Simulation summary

Formula; Space group; System; Method; Remark; Semilocal EA [eV]; Semilocal IP [eV]
AlPO4(10-1) surface; P21; -; r²SCAN; -; 2.24; 8.45
Na2AgSb(100) surface; Cmcm; -; r2SCAN+rVV10; about 0.6 eV more on a face of like energy; 2.05; 2.88
elpasolite Cs2NaScCl6(111) surface; -; -; r2SCAN+rVV10; about 1.4 eV more on a face of like energy; 1.72; 6.12
Bi3W2SbO12; P1; (110) surface; r2SCAN+rVV10; a learned potential puts a cut that couldn't be used 0.09 J/m² lower; 4.24; 6.17
HoCuSeS(10-12) surface; P3m1; -; r2SCAN+rVV10; 4f levels left out; 3.40; 4.84
SrSnS3(001) surface; Pnma; -; r2SCAN+rVV10; -; 5.86; 6.94
Na2ZnBr4(100) surface; Pnma; -; r2SCAN+rVV10; -; 3.20; 7.64
Be2GeSiN4(110) surface; I-4; -; r²SCAN; -; 2.77; 6.83
AlAsO4(100) surface; I-4; -; r2SCAN+rVV10; -; 5.21; 10.53
Bi4Te3Se3; Cm; (100) surface; r2SCAN+rVV10; from the mean of two unlike faces; 4.78; 5.13
wurtz-kesterite Cu2ZnGeS4(010) surface; -; -; r2SCAN+rVV10; -; 4.13; 5.28
BaGeO3; P212121; (001) surface; r²SCAN; -; 1.40; 5.78
Ca3Ga3N5(10-1) surface; P-1; -; r2SCAN+rVV10; -; 1.22; 3.47
NaBiSeS(010) surface; C2/m; -; r2SCAN+rVV10; -; 3.85; 4.79
Ca3VN3(010) surface; Cmcm; -; r²SCAN; -; 1.27; 2.33
SiSe; Cmc21; (010) surface; r2SCAN+rVV10; -; 4.24; 4.85